pristine Cu(111), reaction C4H9S* → C4H8S + H* at a full inhibitor layer of diethyl sulfide (bound by Et2S → C4H9S* + ½ H2; 2.7 per nm²), 1.48 nm² cell
functional: r2SCAN+rVV10
dTS(C–H) of the bond cleaved in the reaction: 1.56 Å
dTS(C–Cu) of the bond cleaved in the reaction: 2.19 Å
dTS(S–Cu) of the bond cleaved in the reaction: 2.31 Å
lower bound on the saddle-point imaginary frequency: 1013 cm^-1
zero-point correction to the energy barrier (ΔZPE‡): -0.18 eV